Within RPBE-D3//r²SCAN+rVV10, HNMe2 adsorbed on fluorinated wurtzite ZnO(0001), with 5.6 bridging F per nm² (coverage 0.92 per nm², intact) (remark: not checked against measurements; the slab has an unscreened polarization field; a bond of the surface opens) is found to have an adsorption energy (negative if bound) of -1.71 eV. Within RPBE, an unsaturated bond on a Si atom bonded to three other Si atoms, close to the interface of HfO<sub>2</sub> on Si(001) (0.6 Å into the Si from interface 1, the upper (001) face of Si against HfO2, total charge 0, reaction: Si-H + H′2 → Si-H′ + HH′) (remark: one path at one site in one model; an end point may not be fully relaxed; the same calculation in HSE06 missed its lab check) is found to have a reaction energy (final less initial state) of 0.04 eV. The reaction Ge-O + NH3 → Ge-NH2 + H-O of one molecule with one Ge-O bond in a-GeO<sub>2</sub> (lowest found in a search over such bonds) was studied in r²SCAN+rVV10 (remark: this method missed its lab check on reaction energies; a learned potential made the glass), where its reaction energy (from the free gas and the empty glass, negative if favourable) equals -0.88 eV. Within r²SCAN+rVV10//rev-vdW-DF2, Ru(cymene)(chd) adsorbed on Ru(10-15) precovered with 5.9 CO per nm² (1.69 nm² cell, chd: 1,3-cyclohexadiene, cymene: p-cymene) (remark: the same calculation in rev-vdW-DF2 missed its lab check on clean surfaces; an adsorbate's ring lies on the surface, and has nearly left its metal) is found to have an adsorption energy (negative if bound) of -5.24 eV and a change in adsorption energy from the clean surface (positive if weaker) of 1.16 eV. A nitrogen substitutional on oxygen complexed with the oxygen vacancy (N<sub>O</sub>–V<sub>O</sub>) in zircon-type O<sub>4</sub>SiZr (charge 0, spin 1/2, about Cs symmetry, nucleus: N with 1 Si at 1.64 Å and 2 Zr at 2.11 to 2.12 Å, part of the defect, 1.64 Å from the atom with the most spin) was studied in DFT-HSE06 (remark: this charge is never the stable one), where its isotropic ¹⁴N hyperfine coupling a equals 14.8 MHz, its axial ¹⁴N hyperfine coupling b (A∥ = a + 2b) equals 6.26 MHz, its quadrupole coupling eQVzz/h of ¹⁴N equals 1.12 MHz, its field-gradient asymmetry η equals 0.25, its net spin on the atom (in its Voronoi cell) equals 0.108 electrons and its net s spin on the atom (in its PAW sphere) equals 0.006 electrons. the gas-phase ligand-exchange reaction SiH<sub>2</sub>Br<sub>2</sub> + AlH<sub>3</sub> → SiH<sub>3</sub>Br + AlH<sub>2</sub>Br was studied in ωB97X-D3(BJ), where its Si-Br distance (reacting bond in the first reactant) equals 2.20 Å, its Si-Br Mayer bond order (reacting bond in the first reactant) equals 1.18, its Hirshfeld charge on the Si in the first reactant equals 0.30 e, its Al-H distance (reacting bond in the second reactant) equals 1.59 Å, its Al-H Mayer bond order (reacting bond in the second reactant) equals 0.95 and its Hirshfeld charge on the Al in the second reactant equals 0.49 e. Within LAK ΔSCF on r²SCAN geometries, an O atom (neighbours In at 2.07 Å (which has 5 O), In at 2.12 Å (4 O), In at 2.16 Å (5 O); 2.63 Å from the defect) at interstitial H (charge -1; as H on metal; nearest metals Ga at 1.6 Å, In at 2.1 Å, In at 2.9 Å, Zn at 3.4 Å and Ga at 3.7 Å) in amorphous mixed oxide of indium, gallium and zinc in the atomic proportions 2:1:3 (remark: not checked against measurements; a learned potential made the glass; usually not the lowest form at this charge; includes a lasting rearrangement of the glass; without the cell's charged background, about 0.2 eV higher per unit of positive charge) is found to have a core-level O 1s binding-energy shift (relative to its element's mean in the defect-free film) of -0.90 eV. an N vacancy near the interface of SiO2 on Si3N4 (model 2) (2.2 Å into the amorphous Si3N4 from interface 2, at a site bonded to 3 Si) was studied in DFT-HSE06 (remark: one site in one model; a metastable level; this method missed its lab check), where its transition level above valence band of amorphous SiO2 (0/-1) equals 5.21 eV and its transition level below conduction band of amorphous SiO2 (0/-1) equals 2.26 eV. Within HISS, interstitial nitrogen complexed with interstitial oxygen (N<sub>i</sub>–O<sub>i</sub>) in Si (net spin 0 μB at charge +1 and 1 μB at charge 0) (remark: one charge is never the lowest (negative U)) is found to have a mass-weighted displacement ΔQ between the charge states (+1/0) of 4.59 amu^½ Å and a largest displacement of an atom between the charge states (+1/0) of 0.77 Å. the reaction SiH2OC(CF3)(CHC(CF3)(O))* → hfac* + SiH2* on Ir(100) (hfac: hexafluoroacetylacetonate) was studied in rev-vdW-DF2 (remark: this method missed its lab check; the saddle is mainly another motion than the bond's breaking; further bonds break past the saddle), where its activation barrier from the adsorbed reactant equals 0.30 eV. Within r²SCAN-D4/SMD//B3LYP-D4, F⁻/NH<sub>4</sub>⁺ attack on the Si–N bond of Si(OSiH<sub>3</sub>)<sub>2</sub>(NH<sub>2</sub>)–NHSiH<sub>3</sub> (SiON cluster model) in water (3 further explicit waters, etchant at 1 mol/L, its parts already together, associative path) (remark: this method missed its lab check) is found to have a Gibbs energy of the product complex relative to the separated reactants (25 °C) of -31.5 kJ/mol. Within DFT-r2SCAN, a Ga atom (bonded to 5 O; 3.86 Å from the defect) at an O vacancy with one H 2.4 Å away (charge -1; as H on metal; the missing O was bonded to 4 Ga; the metals nearest to the vacant site are Ga at 1.2 Å, Ga at 1.5 Å, Ga at 3.2 Å, Ga at 3.4 Å and Ga at 3.4 Å) in amorphous Ga<sub>2</sub>O<sub>3</sub> (remark: such values missed their lab check; a learned potential made the glass; metals trap two of the electrons) is found to have a quadrupole coupling C_Q of ⁷¹Ga of 14.2 MHz and a field-gradient asymmetry η of 0.74. Within r²SCAN+rVV10 on rev-vdW-DF2 geometries, an ordered monolayer of the thiol C12H26S (R-SH → RS* + ½ H2, R = dodecyl) on clean Pd(111) (4.36 molecules per nm², 2 per cell) (remark: not checked against measurements; r2SCAN+rVV10's magnetism here may be an artefact) is found to have a reaction energy per molecule (from the uncoated surface and the gas, negative if favourable) of -2.72 eV and a work function of the uncoated surface of 5.34 eV. Within PBEsol (partly with r²SCAN force constants) + T-matrix and Boltzmann transport, a phosphorus substitutional on oxygen (P<sub>O</sub>) in monoclinic HfO<sub>2</sub> (P2<sub>1</sub>/c) (threefold O site, charge -1, P relaxed off the site, no free-carrier scattering, 1e20 defects/cm³, 300 K, relaxation-time approximation) (remark: the same calculation in r2SCAN missed its lab check on dopants that give free carriers; the defect's scattering is probably a little low; the host's anharmonic force constants fit less well than usual) is found to have a phonon frequency (below which 50% of the heat is carried) of 2.0 THz and a phonon mean free path (below which 50% of the heat is carried) of 35 nm. The reaction N(g) → N(surface) on N-covered Ag(111) at a coverage of 13.9 N atoms/nm², starting from the clean surface (0.86 nm² cell) was studied in r²SCAN+rVV10 (remark: this method missed its lab check; a rebuilt layer, which a real surface needn't reach; the slab may be too thin), where its mean reaction energy (from zero up to this coverage) equals -2.19 eV. aqueous-phase Si–H bond scission by H2O with H<sub>3</sub>PO<sub>4</sub> assistance in the Si model cluster SiH<sub>2</sub>(SiH<sub>3</sub>)-H (3 further explicit waters, etchant at 1 mol/L, direct path with no adduct) was studied in PBE0-D3(BJ)/SMD//B3LYP-D4 (remark: this method missed its lab check), where its Gibbs energy of the reactant complex relative to the separated reactants (25 °C) equals 31.3 kJ/mol, its Gibbs energy of the transition state relative to the separated reactants (Si-O forms, Si-H breaks and 3 H transfers, 25 °C) equals 126.3 kJ/mol and its Gibbs energy of the product complex relative to the separated reactants (25 °C) equals -22.9 kJ/mol. Within PBE0-D3(BJ)/SMD//B3LYP-D4 with 12 explicit outer waters, the reaction [Co(C<sub>3</sub>H<sub>4</sub>N<sub>2</sub>)<sub>2</sub>(H<sub>2</sub>O)<sub>4</sub>]²⁺ ⇌ [Co(C<sub>3</sub>H<sub>4</sub>N<sub>2</sub>)<sub>2</sub>(OH)(H<sub>2</sub>O)<sub>3</sub>]⁺ + H⁺ in aqueous solution (ligand, in any protonation state: pyrazole) (remark: the same calculation in ωB97M-V/SMD missed its lab check; the method's mean absolute error on like measurements is 2.2 log units) is found to have a pKa at 25 °C of 8.9. A freestanding 0.45 nm thick membrane with (100) surface orientation, made of CTa (Fm-3m) (2 atomic layers) was studied in DFT-r2SCAN (remark: this method missed its lab check on elements' work functions), where its work function equals 3.14 eV. Within PBE0-D3(BJ)//ωB97X-D3(BJ), the gas-phase ion-pair formation e⁻ + Ni(vtms)(CO)3 → Ni(CO)3⁻ + SiMe3(vinyl)⁺ + e⁻ (vtms: vinyltrimethylsilane) (remark: not checked against measurements; the double hybrid and the other functionals disagree) is found to have a thermochemical threshold energy at 0 K of 8.50 eV. A substitutional indium atom complexed with a single vacancy (In<sub>Ge</sub>–V<sub>Ge</sub>) in Ge (at the measured lattice, charge 0, spin 1/2, about C2h symmetry, nucleus: Ge with 3 Ge at 2.46 to 2.50 Å and 1 In at 2.87 Å, with the most spin, mean of 2 alike) was studied in DFT-HSE06 (remark: probably depends on the cell's size; sensitive to the k-mesh), where its net spin on the atom (in its Voronoi cell) equals 0.159 electrons, its net s spin on the atom (in its PAW sphere) equals 0.028 electrons and its net p spin on the atom (in its PAW sphere) equals 0.074 electrons. An N atom (bonded to 2 H and C, and to Si of the surface) of intact adsorbed aniline on clean p(2×2)-reconstructed Si<sub>0.5</sub>Ge<sub>0.5</sub>(100) surface with asymmetric dimers (coverage 0.82 per nm²) was studied in HSE06 ΔSCF on r²SCAN+rVV10 geometries (remark: one random arrangement of the alloy), where its core-level N 1s binding energy (from the vacuum level of the adsorbate-free surface, calibrated to one measured line) equals 406.38 eV. An O atom (neighbours Ga at 1.84 Å (which has 4 O), Ga at 1.92 Å (4 O), In at 2.18 Å (5 O); 3.68 Å from the defect) at an O vacancy holding one H (charge +1; as H on metal; the missing O was bonded to 1 In and 2 Ga; nearest metals In at 1.6 Å, Ga at 1.9 Å, Ga at 3.2 Å, In at 3.2 Å and Ga at 3.3 Å) in amorphous In-Ga oxide (In:Ga = 2:1) was studied in DFT-r2SCAN (remark: not checked against measurements; a learned potential made the glass; includes a lasting rearrangement of the glass; without the cell's charged background, about 0.2 eV higher per unit of positive charge; with the core hole its sign may differ), where its initial-state O 1s binding-energy shift (relative to its element's mean in the defect-free film) equals 0.30 eV and its initial-state O 1s binding-energy shift (relative to the same atom without the defect) equals -0.57 eV. gallium on the aluminum site near the Al<sub>2</sub>O<sub>3</sub>/GaN(0001) interface (3.1 Å into the amorphous Al2O3 from interface 2, the N face, (000-1), of GaN against Al2O3, at a site bonded to 4 O) was studied in DFT-HSE06 (remark: one site in one model), where its net spin moment (charge state 0) equals 0.00 μB, its length of the Ga atom's shortest bond, to O (charge state 0) equals 1.764 Å and its intrinsic atomic orbital (IAO) charge of the Ga atom (charge state 0) equals 1.17 e. One NH3 molecule in a-As<sub>2</sub>Se<sub>3</sub> was studied in rev-vdW-DF2 on r²SCAN+rVV10 geometries (remark: not checked against measurements; a learned potential made the glass; in some cells counted from a lower form of the glass), where its solution energy at the lowest site (from the free gas, negative if bound, median over 5 cells) equals -0.57 eV.